wurtzite ZnO (P63mc), (10-10) surface, 11.2 Å film by PBE+U (remark: doubtful: it includes the strain energy of another functional's geometry) -> surface formation energy 0.94 J m-2
Ge18SnSi (Cm) by r2SCAN+D3(BJ) (remark: doubtful: it includes the strain energy of another functional's geometry) -> formation energy from the elements 0.03 eV/atom
Si4C3Ge (P-43m), neutral Si interstitial, 64-atom cell, from the pure elements by AM05 (remark: doubtful: it includes the strain energy of another functional's geometry) -> defect formation enthalpy ΔH_f 1.80 eV
TaW(010) slab (Cmmm), slab thickness = 11.5 Å by LDA -> density of states N(E) averaged over approximately E_F ± 0.2 eV 0.824 states/eV per atom
HfSnS4 (Imma), (110) surface, 5.1 Å film by PBEsol -> ionisation energy 5.99 eV
YSc2Ga2N5 (R-3m), neutral H interstitial, 30-atom cell by PBEsol -> largest host-atom relaxation distance 0.277 Å
KIn2Ga2 (I4/mmm), neutral Ga-on-In antisite, 25-atom cell, from the pure elements by PET-MAD-S 1.6 (machine-learned potential) -> defect formation enthalpy ΔH_f 0.18 eV
Ti2N2O(110) slab (Cmc21), slab thickness = 10.4 Å by PBE (remark: doubtful: the cells may differ in a second way, such as a distortion that only some of them made, so their differences needn't come from the stated change) -> ionisation energy 3.76 eV
Pd6ZnAl (P4/mmm) by PBEsol -> V/N 14.2 Å3/atom
Na6ZnGe2(010) slab (C2/m), slab thickness = 7.8 Å by r²SCAN -> density of states N(E) averaged over approximately E_F ± 0.2 eV 0.342 states/eV per atom
AlN (Fm-3m), (001) surface, 12.2 Å film by MEAM (force field) -> surface formation energy 1.58 J m-2
LiPd2Sb(110) slab (Fm-3m), slab thickness = 11.3 Å by WC -> surface formation energy 0.97 J m-2